Simulation summary

Sc5Al3 (space group I4/mmm, no. 139), (100) facet, 8.7 Å film / r2SCAN+rVV10 / DOS within ~0.2 eV of EF 1.194 states/eV per atom